DFT results

crystal	space group	theory	result	lab value
intermetallic Fe3Co2	R-3m	r2SCAN meta-GGA	spectral position of the reflectivity minimum 530 nm; reflectance R(λ_dip) 48 %	-
GaCrGeO6	P42nm	r²SCAN+U	ratio of bulk modulus to shear modulus 1.92; longitudinal sound velocity 8.42 km/s; transverse wave speed c_T 4.67 km/s; average sound velocity 5.20 km/s; Debye temperature 731 K; minimum lattice thermal conductivity κ_min 2.2 W/(m K)	-
intermetallic La2Rh2Cu	Immm	r2SCAN meta-GGA	ε_2 at 0.5 eV excluding the intraband (Drude) term 20; ε_2 at 0.75 eV excluding the intraband (Drude) term 34; ε_2 at 1 eV excluding the intraband (Drude) term 36; ε_2 at 1.25 eV excluding the intraband (Drude) term 23; ε_2 at 1.5 eV excluding the intraband (Drude) term 21; ε_2 at 2 eV excluding the intraband (Drude) term 19	-
tin sulfide SnS	R3m	r²SCAN+rVV10	electron effective mass in the ab plane 0.13 m0; electron effective mass along c 0.11 m0	SnS (Pnma): electron mass = 0.45 m_e (density-of-states, approximate)